{"compound": "Bi4Sb2Se9", "space_group": "C2/m, no. 12", "method": "BLYP+D3", "remark": "doubtful: it includes the strain energy of another functional's geometry", "E_mix (ref. Bi2Se3 and Sb2Se3, both P-3m1) [meV per atom]": -0.673}